First-principles data

pair of neutral Pt and Au atoms in vacuum, lowest electronic state found; scalar-relativistic r2SCAN; E(next) − E(lowest) for the electron configurations found at R = 1.3 Å: 0.53 eV; E(next) − E(lowest) for the electron configurations found at R = 1.4 Å: 0.88 eV; E(next) − E(lowest) for the electron configurations found at R = 1.5 Å: 0.72 eV; E(next) − E(lowest) for the electron configurations found at R = 1.6 Å: 0.45 eV; E(next) − E(lowest) for the electron configurations found at R = 1.8 Å: 0.15 eV; E(next) − E(lowest) for the electron configurations found at R = 2 Å: 0.04 eV
pair of neutral Ru and Tl atoms in vacuum, lowest electronic state found; scalar-relativistic r2SCAN; E(next) − E(lowest) for the electron configurations found at R = 0.4 Å: 0.59 eV; E(next) − E(lowest) for the electron configurations found at R = 0.45 Å: 0.22 eV; E(next) − E(lowest) for the electron configurations found at R = 1.1 Å: 0.80 eV; E(next) − E(lowest) for the electron configurations found at R = 1.2 Å: 0.80 eV; E(next) − E(lowest) for the electron configurations found at R = 1.6 Å: 0.40 eV; E(next) − E(lowest) for the electron configurations found at R = 1.8 Å: 0.17 eV
an isolated pair of neutral Fe and Bi atoms, lowest electronic state found; scalar-relativistic r2SCAN; E(next) − E(lowest) for the electron configurations found at R = 0.35 Å: 0.76 eV; E(next) − E(lowest) for the electron configurations found at R = 0.4 Å: 0.09 eV; E(next) − E(lowest) for the electron configurations found at R = 0.7 Å: 0.24 eV; E(next) − E(lowest) for the electron configurations found at R = 0.9 Å: 0.02 eV; E(next) − E(lowest) for the electron configurations found at R = 1 Å: 0.79 eV; E(next) − E(lowest) for the electron configurations found at R = 1.1 Å: 0.86 eV
neutral La atom interacting with a second neutral La atom in vacuum, lowest electronic state found; scalar-relativistic r2SCAN; E(next) − E(lowest) for the electron configurations found at R = 0.9 Å: 0.14 eV; E(next) − E(lowest) for the electron configurations found at R = 1 Å: 0.19 eV; E(next) − E(lowest) for the electron configurations found at R = 1.1 Å: 0.45 eV; E(next) − E(lowest) for the electron configurations found at R = 1.2 Å: 0.12 eV; E(next) − E(lowest) for the electron configurations found at R = 1.3 Å: 0.01 eV; E(next) − E(lowest) for the electron configurations found at R = 1.5 Å: 0.66 eV
pair of neutral Br and Mo atoms in vacuum, lowest electronic state found; scalar-relativistic r2SCAN; E(next) − E(lowest) for the electron configurations found at R = 1.6 Å: 0.27 eV; E(next) − E(lowest) for the electron configurations found at R = 1.8 Å: 0.79 eV
an isolated pair of neutral F and W atoms, lowest electronic state found; scalar-relativistic r2SCAN; E(next) − E(lowest) for the electron configurations found at R = 0.6 Å: 0.88 eV; E(next) − E(lowest) for the electron configurations found at R = 0.9 Å: 0.18 eV; E(next) − E(lowest) for the electron configurations found at R = 1.3 Å: 0.64 eV; E(next) − E(lowest) for the electron configurations found at R = 1.4 Å: 0.08 eV; E(next) − E(lowest) for the electron configurations found at R = 1.5 Å: 0.23 eV; E(next) − E(lowest) for the electron configurations found at R = 1.6 Å: 0.14 eV
pair of neutral Co and La atoms in vacuum, lowest electronic state found; scalar-relativistic r2SCAN; E(next) − E(lowest) for the electron configurations found at R = 1.8 Å: 0.74 eV; E(next) − E(lowest) for the electron configurations found at R = 2 Å: 0.92 eV
pair of neutral Pd and In atoms in vacuum, lowest electronic state found; scalar-relativistic r2SCAN; E(next) − E(lowest) for the electron configurations found at R = 1.3 Å: 0.47 eV; E(next) − E(lowest) for the electron configurations found at R = 1.4 Å: 0.24 eV; E(next) − E(lowest) for the electron configurations found at R = 1.5 Å: 0.60 eV; E(next) − E(lowest) for the electron configurations found at R = 1.6 Å: 0.85 eV
pair of neutral Re and Hg atoms in vacuum, lowest electronic state found; scalar-relativistic r2SCAN; E(next) − E(lowest) for the electron configurations found at R = 2 Å: 0.03 eV; E(next) − E(lowest) for the electron configurations found at R = 2.2 Å: 0.06 eV; E(next) − E(lowest) for the electron configurations found at R = 2.4 Å: 0.19 eV; E(next) − E(lowest) for the electron configurations found at R = 2.6 Å: 0.36 eV; E(next) − E(lowest) for the electron configurations found at R = 2.8 Å: 0.55 eV
pair of neutral Se and In atoms in vacuum, lowest electronic state found; scalar-relativistic r2SCAN; E(next) − E(lowest) for the electron configurations found at R = 0.3 Å: 0.32 eV; E(next) − E(lowest) for the electron configurations found at R = 0.6 Å: 0.09 eV; E(next) − E(lowest) for the electron configurations found at R = 2.2 Å: 0.98 eV
pair of neutral Y and Mo atoms in vacuum, lowest electronic state found; scalar-relativistic r2SCAN; E(next) − E(lowest) for the electron configurations found at R = 0.35 Å: 0.55 eV; E(next) − E(lowest) for the electron configurations found at R = 1 Å: 0.41 eV; E(next) − E(lowest) for the electron configurations found at R = 1.2 Å: 0.02 eV; E(next) − E(lowest) for the electron configurations found at R = 1.3 Å: 0.70 eV; E(next) − E(lowest) for the electron configurations found at R = 1.6 Å: 0.76 eV; E(next) − E(lowest) for the electron configurations found at R = 1.8 Å: 0.19 eV
an isolated pair of neutral Nb and Re atoms, lowest electronic state found; scalar-relativistic r2SCAN; E(next) − E(lowest) for the electron configurations found at R = 0.4 Å: 0.26 eV; E(next) − E(lowest) for the electron configurations found at R = 0.45 Å: 0.08 eV; E(next) − E(lowest) for the electron configurations found at R = 0.5 Å: 0.42 eV; E(next) − E(lowest) for the electron configurations found at R = 0.6 Å: 0.01 eV; E(next) − E(lowest) for the electron configurations found at R = 0.7 Å: 0.21 eV; E(next) − E(lowest) for the electron configurations found at R = 0.8 Å: 0.16 eV
an isolated pair of neutral Zn and Lu atoms, lowest electronic state found; scalar-relativistic r2SCAN; E(next) − E(lowest) for the electron configurations found at R = 0.9 Å: 0.36 eV; E(next) − E(lowest) for the electron configurations found at R = 1 Å: 0.31 eV; E(next) − E(lowest) for the electron configurations found at R = 1.1 Å: 0.07 eV; E(next) − E(lowest) for the electron configurations found at R = 1.2 Å: 0.18 eV; E(next) − E(lowest) for the electron configurations found at R = 1.3 Å: 0.33 eV; E(next) − E(lowest) for the electron configurations found at R = 1.4 Å: 0.48 eV
pair of neutral Rb and Tc atoms in vacuum, lowest electronic state found; scalar-relativistic r2SCAN; E(next) − E(lowest) for the electron configurations found at R = 2.6 Å: 0.32 eV; E(next) − E(lowest) for the electron configurations found at R = 2.8 Å: 0.21 eV
pair of neutral Cs and Hf atoms in vacuum, lowest electronic state found; scalar-relativistic r2SCAN; E(next) − E(lowest) for the electron configurations found at R = 1.3 Å: 0.04 eV; E(next) − E(lowest) for the electron configurations found at R = 1.4 Å: 0.16 eV; E(next) − E(lowest) for the electron configurations found at R = 1.5 Å: 0.04 eV; E(next) − E(lowest) for the electron configurations found at R = 1.6 Å: 0.02 eV; E(next) − E(lowest) for the electron configurations found at R = 1.8 Å: 0.41 eV; E(next) − E(lowest) for the electron configurations found at R = 2 Å: 0.43 eV
pair of neutral Hf and W atoms in vacuum, lowest electronic state found; scalar-relativistic r2SCAN; E(next) − E(lowest) for the electron configurations found at R = 2.2 Å: 0.08 eV